{"formula": "Ni4 Si7 Ti4", "sg": "I4/mmm", "case": "(411) surface, non-spin-polarized", "xc": "r2SCAN meta-GGA", "work function [eV]": 4.72}
{"formula": "Rh5Pt4", "sg": "I4/mmm", "case": "(100) surface", "xc": "r2SCAN meta-GGA", "work function [eV]": 4.83}
{"formula": "Ti5ON4", "sg": "I4/m", "case": "(001) surface", "xc": "r2SCAN meta-GGA", "work function [eV]": 2.62}
{"formula": "Hf5 Sb3 Zn1", "sg": "P63/mcm", "case": "(11-22) surface", "xc": "r²SCAN+rVV10", "work function [eV]": 4.03}
{"formula": "N2 Sc1 Ti1", "sg": "I41/amd", "case": "(001) surface", "xc": "r2SCAN meta-GGA", "work function [eV]": 2.47}
{"formula": "Re1 Si1", "sg": "P213", "case": "(210) surface", "xc": "r2SCAN meta-GGA", "work function [eV]": 4.88}
{"formula": "Nb3AuZn", "sg": "P213", "case": "(110) surface", "xc": "r2SCAN meta-GGA", "work function [eV]": 4.26}
{"formula": "Co1 Mn5", "sg": "Cmmm", "case": "(010) surface", "xc": "r2SCAN meta-GGA", "work function [eV]": 3.79}
{"formula": "B4 Hf1 Ho1", "sg": "P6/mmm", "case": "(11-24) surface", "xc": "r2SCAN meta-GGA", "work function [eV]": 3.47}
{"formula": "Tb2RhAl3", "sg": "R-3m", "case": "(01-12) surface", "xc": "r2SCAN meta-GGA", "work function [eV]": 3.50}
{"formula": "In2 Pd1 Sr1", "sg": "Cmcm", "case": "(112) surface", "xc": "r²SCAN+rVV10", "work function [eV]": 3.61}
{"formula": "Fe1 Nb8", "sg": "Fmmm", "case": "(010) surface, non-spin-polarized", "xc": "r2SCAN meta-GGA", "work function [eV]": 3.92}
{"formula": "Co1 Fe6 Ge1", "sg": "P4/mmm", "case": "(112) surface", "xc": "r2SCAN meta-GGA", "work function [eV]": 4.73}
{"formula": "Mo1 Nb2 Ti3", "sg": "P21/m", "case": "(10-1) surface", "xc": "r2SCAN meta-GGA", "work function [eV]": 4.52}
{"formula": "Pd5ZnAl2", "sg": "Pbam", "case": "(201) surface", "xc": "r²SCAN+rVV10", "work function [eV]": 4.79}
{"formula": "Lu1 Ni5", "sg": "P6/mmm", "case": "(11-21) surface", "xc": "r2SCAN meta-GGA", "work function [eV]": 4.32}